OH- and NH-terminated β-Si3N4(0001) (6.0 OH/nm², 6.0 NH/nm²), reaction O-H* + hexyne → O-(hexyne·H)* (hexyne = 3-hexyne), 1.50 nm² cell by r2SCAN+rVV10 (remark: this method missed its lab check on barriers; the slab has a lower form) → activation barrier from the adsorbed state 1.84 eV, E_TS − E(separated reactants) 1.19 eV
otherwise H-saturated Si(110), reaction PH2C(CH3)3(g) → PHC(CH3)3* + H* (dissociative adsorption) at two bonded surface atoms (bare Si and bare Si), 1.25 nm² cell by HSE06-D3(BJ)//r2SCAN+rVV10 with a ωB97M-V cluster correction (remark: r2SCAN+rVV10 missed its lab check on barriers) → activation energy from the adsorbed state 1.09 eV, saddle-point energy relative to the separated reactants -0.50 eV, activation energy of the reverse reaction 1.67 eV